Calculated properties

Formula; Space group; Case; Functional; Remark; Substitution energy [eV]
SnSi3O8; C2/m; Sb substituting for Si (site 1 of 2), 1 in 9; MACE-MPA-0 (machine-learned potential); -; 4.99
triclinic InGaO3; P1; Al substituting for Ga (AlGa) (4-fold site), site fraction 1/6; rSCAN; doubtful: it includes the strain energy of another functional's geometry; -2.80
tetragonal ordered Li0.8Na0.2F; I4/mmm; Zn substituting for Li (ZnLi) (site 1 of 2), site fraction 1/20; PBEsol; -; 4.99
rock-salt YSe; Fm-3m; S substituting for Se, 1 in 16; PBE; -; -0.48